Simulation summary

Task: estimate the r2SCAN+rVV10 result for the reaction GeH3CH3(g) → GeH2CH3* + H* (dissociative adsorption) at two neighbouring rebonded atoms at a step's foot (bare Si and bare Si) on 2×1-reconstructed Si(001) with rebonded SB steps, otherwise H-terminated (4.73 nm² simulation cell).
Answer: length of the newly formed Ge-Si bond in the product 2.38 Å and length of the newly formed H-Si bond in the product 1.49 Å